First-principles data

1. SnSrLi₂Te₄ (I-42m): DFT (PBEsol) K0 27 GPa
2. SnIr₇ (Fm-3m): DFT (PBEsol) K0 337 GPa
3. MgAg₂I₄ (P-42m): DFT (PBEsol) K0 16 GPa
4. Sn₂TiBa₃O₉ (P-3m1): DFT (PBEsol) K0 161 GPa
5. Ga2AlB2P5 (Cm): DFT (PBEsol) K0 106 GPa
6. Al₄InN₃As₂ (I-4m2): PET-OMAD-S (machine-learned potential) K0 122 GPa
7. Sc3PdNi2 (P4/mmm): MACE-MPA-0 (machine-learned potential) K0 107 GPa
8. Sn2SSeTe2 (P3m1): optB88-vdW K0 29 GPa